DFT results

[DFT (PBEsol)] Ba₃SrAu₂O₄I₂ (space group Cm, monoclinic): static dielectric constant κ = 9
[r2SCAN meta-GGA] Pd6CuAu2Zn3 (space group Cmmm): N(E) within ~0.4 eV of E_F = 0.255 states/eV per atom
[r2SCAN meta-GGA] W₂GeSi (space group Fm3̄m, cubic): theoretical VBM–CBM gap = 0.0 eV
[r2SCAN meta-GGA] RbNa₂SbO₄ (space group I4̄2m, tetragonal), biaxially strained by +3% in the (001) plane: strain energy per atom = 8.365 meV per atom, average in-plane stress (tensile positive) = 2.582 GPa